SevenNet-0 (machine-learned potential) predicts that monoclinic In₂BaO₄ [P2₁/m, no. 11] has a compression modulus of 97 GPa.
GGA-PBEsol predicts that hexagonal ScHf₂N [P6₃/mmc, no. 194] has a compression modulus of 126 GPa.
PET-OMAD-S (machine-learned potential) predicts that trigonal Al₄GaBSb₆ [P3m1, no. 156] has a compression modulus of 54 GPa.
r2SCAN+D3(BJ) predicts that cubic Ne [Fm3̄m, no. 225] (under 4 GPa) has a compression modulus of 26 GPa. Experiment gives Ne (fcc, Fm-3m) at ambient pressure a bulk modulus of 1.1 GPa.
r²SCAN predicts that monoclinic PdPt₃Hf₄ [Pm, no. 6] has a compression modulus of 182 GPa.
SevenNet-l3i5 (machine-learned potential) predicts that Ca4SnGeS6 [C2/m] has a compression modulus of 53 GPa.
MACE-MPA-0 (machine-learned potential) gives tetragonal CrTa₄C₄ [I4/m, no. 87] a compression modulus of 256 GPa.
HSE gives VCr7 [P4/mmm] a compression modulus of 285 GPa.
GGA-PBEsol gives trigonal Ta₃NaRb₂O₉ [P3̄m1, no. 164] a compression modulus of 203 GPa.
SevenNet-l3i5 (machine-learned potential) predicts that hexagonal MnCN₂ [P6₃/mmc, no. 194] (remark: not the ground state) has a compression modulus of 64 GPa.
PET-OMat-S (machine-learned potential) gives tetragonal GaInNi₆N [P4₂/mmc, no. 131] a compression modulus of 172 GPa.
MACE-MPA-0 (machine-learned potential) gives Sr2PtGe [R3m] a compression modulus of 27 GPa.
GGA-PBEsol gives tetragonal Rh₆CrY [P4/mmm, no. 123] a compression modulus of 223 GPa.
PET-OMAD-S (machine-learned potential) predicts that ZrPt2In [Pm-3m] has a compression modulus of 133 GPa.
GGA-PBEsol predicts that PtPdAuGa [P4mm] has a compression modulus of 195 GPa.
MACE-MPA-0 (machine-learned potential) predicts that tetragonal Ni₃Pt₄Ru [I4/mmm, no. 139] has a compression modulus of 241 GPa.
GGA-PBEsol predicts that cubic RhLuLiSb [F4̄3m, no. 216] has a compression modulus of 113 GPa.
MACE-MPA-0 (machine-learned potential) gives tetragonal PdNiSi₂ [P4mm, no. 99] a compression modulus of 148 GPa.
GGA-PBEsol predicts that hexagonal BaHOBr [P6₃mc, no. 186] (using the SrHOBr cell parameters) has a compression modulus of 57 GPa.
PET-OMat-S (machine-learned potential) predicts that orthorhombic VMnO₄ [Cmmm, no. 65] has a compression modulus of 203 GPa.
r²SCAN predicts that hexagonal SnTi₂ [P6₃/mmc, no. 194] has a compression modulus of 123 GPa.
GGA-PBEsol predicts that tetragonal Sn₂CuAg₂ [I4/mmm, no. 139] has a compression modulus of 74 GPa.
r²SCAN predicts that cubic ZnPtVLi [F4̄3m, no. 216] has a compression modulus of 156 GPa.
r²SCAN gives cubic Co₄IrZr [F4̄3m, no. 216] a compression modulus of 216 GPa.